Calculated properties

gaseous Zn(OH)(dmap), name: (1-dimethylamino-2-propoxo)(hydroxo)zinc | G0W0@ωB97X-D3(BJ)//ωB97X-D3(BJ) (remark: not checked against measurements) | electron binding energy of occupied level 26, numbered downward from the highest with degenerate levels taken together 29.0 eV | electron binding energy of occupied level 27, numbered downward from the highest with degenerate levels taken together 29.0 eV | electron binding energy of occupied level 28, numbered downward from the highest with degenerate levels taken together 29.8 eV